Formula; Space group; System; Theory; Remark; Result
CaCr4O8; R-3m; -; CHGNet 0.3.0 (machine-learned potential); -; volume 13 Å³/atom
Be2YN2Cl; P-6m2; -1.6% equibiaxial strain in (0001); GLLB-SC; doubtful; hole mass (harmonic mean over directions) 1.115 m_e
ordered Ga1.5Al0.5O3; Cm; +1.6% equibiaxial strain in (001); PBEsol; -; "energy relative to the unstrained cell 5.358 meV/atom; mean in-plane stress, positive in tension 5.474 GPa"
HfZr3N4; C2/m; +2.4% uniaxial strain along [100]; PBEsol; -; "density of states within about 0.4 eV of the Fermi level 0.320 states/eV per atom; energy relative to the unstrained cell 6.864 meV/atom; uniaxial stress, positive in tension 7.875 GPa"
MgZnHf2O6; R3; -; MACE-MPA-0 (machine-learned potential); -; volume 12 Å³/atom
CuAlCl4; P2/m; under uniaxial strain of +2.4% in the [100] direction; PET-OMat-S+D3(BJ) (machine-learned potential); -; "energy relative to the unstrained cell 0.846 meV/atom; uniaxial stress, positive in tension 0.493 GPa"
Ba3HfZr2O9; P4/mmm; in the Ba3HfTi2O9 lattice; vdW-DF; -; calculated band gap 3.5 eV
SiO2; Ima2; +1.6% biaxial strain in the (001) plane, other dimensions held; WC; doubtful; hole mass (harmonic mean over directions) 5.183 m_e
Cu6GaBi; Pmm2; -; PET-OMat-S (machine-learned potential); -; bulk modulus 95 GPa
TlReS4; I4_1/amd; -; PBE; -; hole mass (harmonic mean over directions) 0.796 m_e
YPt2Si2; P4/nmm; -; SCAN; doubtful: it includes the strain energy of another functional's geometry; formation energy -1.3 eV/atom
HfNb7N8; Cmmm; -; r2SCAN; -; volume 11 Å³/atom